DFT results

crystal & case & functional & remark & result \\
\hline
Al$_2$O$_3$ on SiO$_2$ (both amorphous) & Al atom (bonded to 4 O at 1.73 to 1.85 Å; 2.3 Å from the defect's centre; 3.6 Å into the amorphous Al2O3 from the interface) at an O vacancy (charge 0; 5.2 Å into the amorphous Al2O3 from the interface) in a stack & PBEsol ΔSCF on HSE06 geometries & atoms' shifts narrowly missed their lab check; one small model of the interface; the frozen core made Al's shifts 12% off in test molecules & Al 2p core-level shift with respect to the mean binding energy in the interior of a-Al$_2$O$_3$ without the defect -0.04 eV; initial-state (IS) core-level shift ΔE$_{IS}$ of Al 2p, with the mean binding energy inside the defect-free amorphous Al$_2$O$_3$ taken as zero 0.42 eV; total minus initial-state Al 2p BE shift, both measured from the mean line inside the amorphous Al$_2$O$_3$ with the defect absent -0.46 eV \\
slab of Al$_{0.25}$Ga$_{0.75}$N with Si$_3$N$_4$-covered polar faces & Al atom (bonded to 4 N at 1.87 to 1.93 Å; 2.0 Å from the defect's centre; 3.1 Å into the Al0.25Ga0.75N from the interface at the N face (000-1) of Al0.25Ga0.75N) at interstitial H (charge +1; 5.1 Å into the Al0.25Ga0.75N from the interface at the N face (000-1) of Al0.25Ga0.75N) in a stack & r²SCAN ΔSCF on HSE06 geometries & atoms' shifts narrowly missed their lab check; one small model of the interface; the frozen core made Al's shifts 12% off in test molecules & Al 2p core-level shift (CLS) from the mean binding energy inside the Al$_{0.25}$Ga$_{0.75}$N in the absence of the defect 0.58 eV \\
Al$_2$O$_3$ on InGaZn$_4$O$_7$ (both amorphous) & Al atom (bonded to 5 O at 1.80 to 1.92 Å; 2.3 Å from the defect's centre; 2.1 Å into the amorphous Al2O3 from the interface) at an O vacancy with added F (charge +1; 2.1 Å into the amorphous Al2O3 from the interface) in a stack & r²SCAN ΔSCF on HSE06 geometries & atoms' shifts narrowly missed their lab check; one small model of the interface; the frozen core made Al's shifts 12% off in test molecules & Al 2p core-level shift with respect to the mean binding energy in the interior of a-Al$_2$O$_3$ without the defect 0.13 eV \\